According to r2SCAN+D3(BJ), a 2D form of WSSe (Pnnm) (number of layers: 3) has a cleaving energy of 0.48 J m⁻². At the HSE06+D3 level, a 2D form of In4Ga2Te3Se3 (Cm) (1-layer slab) shows a cleaving energy of 0.18 J m⁻². According to SevenNet-l3i5+D3(BJ) (machine-learned potential), a 2D form of Te2SeO7 (Pmn21) (1-layer slab) has a cleaving energy of 0.70 J m⁻². At the HSE06+D3 level, a 2D form of CdI2-type vanadium(II) bromide (P-3m1) (number of layers: 4) (remark: not the ground state) shows a cleaving energy of 0.19 J m⁻². According to r2SCAN+D3(BJ), a sheet of Sn2S2SeTe (Pm) (2 layers) has a cleaving energy of 0.32 J m⁻². According to r2SCAN+D3(BJ)-ATM, a sheet of InGeS3 (P-31m) (2 layers) has a cleaving energy of 0.22 J m⁻². According to MACE-MPA-0+D3(BJ) (machine-learned potential), a 2D form of CaMgSbI (R-3m) (1-layer slab) has a cleaving energy of 0.17 J m⁻². At the rVV10 level, a sheet of NbMoS2Se2 (Cm) (2 layers) shows a cleaving energy of 0.54 J m⁻². At the r2SCAN+D3(BJ) level, a 2D form of PtNb2S4Se2 (C2/m) (1-layer slab) shows a cleaving energy of 0.45 J m⁻². At the HSE06+D3 level, a sheet of PdPS (Pbcn) (2 layers) shows a cleaving energy of 0.44 J m⁻². According to rVV10, a sheet of MnCoSe2 (P-4m2) (4 layers) (remark: doubtful) has a cleaving energy of 0.48 J m⁻². According to rev-vdW-DF2, a sheet of Sb2S2Te (R-3m) (3 layers) has a cleaving energy of 0.34 J m⁻². At the r2SCAN+D3(BJ) level, a 2D form of W3Mo2S10 (Cm) (1-layer slab) shows a cleaving energy of 0.45 J m⁻². According to rVV10, a 2D form of ZrSn2Se6 (R-3) (number of layers: 3) (remark: doubtful: the cells may differ in a second way, such as a distortion that only some of them made, so their differences needn't come from the stated change) has a cleaving energy of 0.38 J m⁻². At the rVV10 level, a 2D form of RhTeBr (P3m1) (number of layers: 2) shows a cleaving energy of 0.48 J m⁻². According to rVV10, a sheet of PtTe2 (P63mc) (4 layers) has a cleaving energy of 0.58 J m⁻².